First-principles data

[DFT-r2SCAN] W2IrRh (I4/mmm, no. 139), neutral antisite W on the Rh sublattice, 32-atom supercell: mean outward shift of the defect site's first shell of neighbours = 0.020 Å, largest shift of a host atom = 0.023 Å
[DFT-r2SCAN] Fe3PtPd3Ni5 (Pm), neutral Ni-on-Pd antisite (next to 4 Fe, 3 Ni, 3 Pd and 2 Pt), 24-atom cell: mean outward shift of the defect site's first shell of neighbours = -0.040 Å, largest shift of a host atom = 0.068 Å
[DFT-r2SCAN] Ca2ZnSn (P4/mmm, no. 123), neutral Sn vacancy, 32-atom supercell: mean outward shift of the defect site's first shell of neighbours = -0.031 Å, largest shift of a host atom = 0.099 Å
[DFT-r2SCAN] Ga3PAsSb (Pmn21), neutral As-on-Ga antisite (next to 1 P and 3 Sb), 24-atom cell: mean outward shift of the defect site's first shell of neighbours = 0.127 Å, largest shift of a host atom = 0.218 Å
[DFT-r2SCAN] YTaAl (P4/nmm, no. 129), neutral antisite Ta on the Al sublattice, 24-atom supercell: mean outward shift of the defect site's first shell of neighbours = -0.012 Å, largest shift of a host atom = 0.072 Å
[DFT-r2SCAN] Ba3Pt7Cu2 (R-3m, no. 166), neutral Pt vacancy (7-fold site), 36-atom supercell: mean outward shift of the defect site's first shell of neighbours = 0.046 Å, largest shift of a host atom = 0.158 Å
[DFT-r2SCAN] ScZrRh6 (P4/mmm, no. 123), neutral Rh vacancy (site 2 of 2), 32-atom supercell: mean outward shift of the defect site's first shell of neighbours = -0.020 Å, largest shift of a host atom = 0.095 Å
[DFT-r2SCAN] Ta5WCN5 (Pm), neutral N vacancy (site 1 of 5), 24-atom cell: mean outward shift of the defect site's first shell of neighbours = 0.004 Å, largest shift of a host atom = 0.145 Å
[DFT-r2SCAN] Ti2WCo (P4/mmm, no. 123), neutral Ti vacancy, 32-atom supercell (remark: doubtful: the result may have an error that comes from the set-up or the analysis): mean outward shift of the defect site's first shell of neighbours = -0.024 Å
[DFT-r2SCAN] Nb2TiMoC4 (I-4m2, no. 119), neutral antisite Ti on the Nb sublattice (site 2 of 2), 32-atom supercell: mean outward shift of the defect site's first shell of neighbours = -0.026 Å, largest shift of a host atom = 0.032 Å
[DFT-r2SCAN] AgCuHgGeSe4 (I-4, no. 82), neutral Se vacancy, 32-atom supercell: mean outward shift of the defect site's first shell of neighbours = 0.042 Å, largest shift of a host atom = 0.794 Å
[DFT-r2SCAN] Zr5S2 (P-1, no. 2), neutral antisite Zr on the S sublattice, 28-atom supercell: mean outward shift of the defect site's first shell of neighbours = 0.124 Å, largest shift of a host atom = 0.383 Å
[r2SCAN+rVV10] Pb4S3Se (P2/m), neutral Se-on-S antisite (site 2 of 3), 32-atom cell: mean outward shift of the defect site's first shell of neighbours = 0.052 Å, largest shift of a host atom = 0.060 Å
[DFT-r2SCAN] CuI3 (P-1, no. 2), neutral I vacancy (site 3 of 3), 32-atom supercell: mean outward shift of the defect site's first shell of neighbours = 0.551 Å, largest shift of a host atom = 0.886 Å
[DFT-r2SCAN] Ta2Nb2As5P3 (Cm, no. 8), neutral P vacancy (next to 3 As, 3 Nb and 2 Ta), 36-atom supercell: mean outward shift of the defect site's first shell of neighbours = 0.015 Å, largest shift of a host atom = 0.156 Å
[DFT-r2SCAN] Ca2RuAgO6 (R3, no. 146), neutral Ag vacancy, 40-atom supercell: mean outward shift of the defect site's first shell of neighbours = 0.066 Å, largest shift of a host atom = 0.188 Å